First-principles data

orthorhombic barium magnesium tetrafluoride (BaMgF$_4$) (Cmc2$_1$, no. 36); DFT (r2SCAN); longitudinal piezoelectric e constant maximised over direction 0.66 C/m²; maximum longitudinal piezoelectric coefficient d$_{33}$* 9.0 pC/N; maximum shear piezoelectric response d$_{shear}$ 21.9 pC/N; magnitude of the hydrostatic piezoelectric coefficient d$_h$ 6.5 pC/N; largest longitudinal open-circuit electric field per unit uniaxial stress 113 mV m/N; square of the maximum thickness-mode electromechanical coupling factor 5.5 %
Sr2CuZn2P3 (P63/mmc); DFT (r2SCAN); specific isochoric heat capacity c$_v$ at T = 298 K 0.402 J/g·K
hexagonal Sr$_4$Zn$_3$F$_{14}$ (P$\bar{6}$2m, no. 189), holes; HSE06 + spin-orbit coupling (remark: The holes are so heavy that they may hop rather than move in bands, which the calculation assumes); absolute Seebeck coefficient S(T = 300 K) at doping level N = 1e+18 cm⁻³ 799 uV/K; absolute Seebeck coefficient S(T = 300 K) at doping level N = 1e+19 cm⁻³ 601 uV/K; absolute Seebeck coefficient S(T = 300 K) at doping level N = 1e+20 cm⁻³ 403 uV/K; absolute Seebeck coefficient S(T = 300 K) at doping level N = 1e+21 cm⁻³ 207 uV/K
hexagonal ZnMoN$_2$ (P6$_3$/mmc, no. 194); DFT (r2SCAN); 1D u$_{rms}$(Zn) at 298 K 0.078 Å; 1D u$_{rms}$(Mo) at 298 K 0.044 Å; 1D u$_{rms}$(N) at 298 K 0.062 Å
MgSnN2 (Pna21); DFT (r2SCAN); wavenumber of the most intense Raman band 555 cm⁻¹; area percentage of the strongest Raman peak 55; scattering efficiency of the strongest Raman-active phonon 660 ×10⁻⁹ per cm per sr; Raman efficiency summed over all modes 1200 ×10⁻⁹ per cm per sr; mean ε$_∞$ 5.51
LiSr3Be3(BO3)3F4 (R3m); DFT (r2SCAN); mean Li on-site force constant 78 N/m; mean Sr on-site force constant 110 N/m; mean Be on-site force constant 292 N/m; mean B on-site force constant 650 N/m; mean O on-site force constant 362 N/m; mean F on-site force constant 110 N/m
trigonal SrZnMnF$_6$ (P312, no. 149); r2SCAN+U and HSE06; peak electromechanical coupling k² of the shear thickness mode 0.3 %; largest thin-film piezoelectric coefficient e$_{31}$,f 0.11 C/m²; maximum energy harvesting figure of merit 0.2 GPa
CrTeS (F-43m); DFT (r2SCAN) (remark: without LO-TO splitting); maximum zone-center phonon frequency (no LO-TO splitting) 371 cm⁻¹
monoclinic Li$_2$CoCl$_4$ (P2/m, no. 10); r2SCAN+U and HSE06; frequency of the highest polar LO mode 364 cm⁻¹
monoclinic AgInTeSe (Cc, no. 9); r2SCAN+rVV10; volume 30.4 Å³/atom
Ni2In-type strontium dihydride, n-type conduction; HSE06 + spin-orbit coupling; absolute Seebeck coefficient S(T = 300 K) at doping level N = 1e+18 cm⁻³ -501 uV/K; absolute Seebeck coefficient S(T = 300 K) at doping level N = 1e+19 cm⁻³ -306 uV/K; absolute Seebeck coefficient S(T = 300 K) at doping level N = 1e+20 cm⁻³ -130 uV/K; absolute Seebeck coefficient S(T = 300 K) at doping level N = 1e+21 cm⁻³ -33 uV/K
monoclinic gallium sesquitelluride (Ga$_2$Te$_3$) (Cc, no. 9), n-type conduction; HSE06 + spin-orbit coupling; absolute Seebeck coefficient S(T = 900 K) at doping level N = 1e+18 cm⁻³ -656 uV/K; absolute Seebeck coefficient S(T = 900 K) at doping level N = 1e+19 cm⁻³ -462 uV/K; absolute Seebeck coefficient S(T = 900 K) at doping level N = 1e+20 cm⁻³ -274 uV/K; absolute Seebeck coefficient S(T = 900 K) at doping level N = 1e+21 cm⁻³ -120 uV/K